Simulation summary

Ba at the La position in Th3P4-type La3Se4 (1-in-12 replacement) was studied in r2SCAN meta-GGA, where its substitution energy equals -0.30 eV. Ti4CoSn (P4/mcc) was studied in HSE06 hybrid DFT (remark: doubtful: it includes the strain energy of another functional's geometry), where its formation energy equals -0.07 eV per atom.